Computed values

- amorphous Al2O3 between Mo(110) electrodes with 6.2 more O per nm², O atom (bonded to 1 Al at 1.78 Å, 2 Mo at 2.02 to 2.15 Å and 1 La at 2.35 Å; bonded to the added La; 1.4 Å outside the electrode's outer plane) at La on Mo's site (0.6 Å outside the electrode's outer plane) in a stack: r²SCAN ΔSCF (remark: atoms' shifts narrowly missed their lab check; one small model of the interface; the stack has a lower, rebuilt form; the shift's zero is unsure by a few tenths of an eV) O 1s binding energy shift with respect to the average in defect-free amorphous Al₂O₃ at 3–5.5 Å from the metal -1.19 eV
- GaP, Ga-on-P antisite, charge -1, spin 1/2, about Cs symmetry, nucleus: Ga with 1 Ga at 2.35 Å and 3 P at 2.37 to 2.38 Å, 2.35 Å from the atom with the most spin: r²SCAN on HSE06 geometries net unpaired spin inside the atomic Voronoi polyhedron 0.004 electrons
- Al₂MgO₄ (Fd-3m), spinel structure, sheared along [11-2] on (111), with the other stress components free to relax: PBEsol Cauchy shear stress at 1.4% shear strain 0.97 GPa, Cauchy shear stress at 3.5% shear strain 2.31 GPa, Cauchy shear stress at 7% shear strain 4.27 GPa, Cauchy shear stress at 10.5% shear strain 5.85 GPa, Cauchy shear stress at 14% shear strain 7.08 GPa, Cauchy shear stress at 17.5% shear strain 8.01 GPa
- cubic Y2O3 (Ia-3), Hf on Y's site next to a vacancy of O, in its lowest form at each charge: HSE06 (remark: the supercell may bias an open shell's anisotropy; not checked against measurements) minimum dE_f/dε over defect orientations for biaxial tensile strain in the (001) plane, charge state 0 39 meV/%, biaxial strain coefficient of the defect formation energy ((001) plane, tensile positive), highest value over all orientations, charge state 0 47 meV/%, lowest slope of formation energy vs. tensile strain among defect orientations, uniaxial stress along [110], charge 0 -6 meV/%, strain derivative of the defect formation energy for uniaxial stress along [110] (tensile strain positive), charge state 0, maximum over defect orientations 42 meV/%